First-principles data

When cubic pyrochlore calcium pyrotantalate ((001) in-plane biaxial strain of +1%) is calculated with r²SCAN, the hole effective mass (harmonic mean over directions) is 1.768 m₀, the E(ε) − E(0) is 2.313 meV/atom and the mean biaxial stress (tension positive) is 3.111 GPa. When Zr2Ni3Si4 (P-3m1) is calculated with LDA (remark: doubtful: it includes the strain energy of another functional's geometry), the formation energy from the elements is -0.5 eV atom⁻¹. When MgHfZrAg (P4mm, No. 99) is calculated with vdW-DF-C09 (remark: doubtful: it includes the strain energy of another functional's geometry), the formation energy from the elements is -0.1 eV atom⁻¹. We ran GGA-PBEsol on CaYLi2Pb2 (P-3m1) and found that its mean density of states in a window of roughly ±0.2 eV centred on EF is 0.454 states/eV per atom.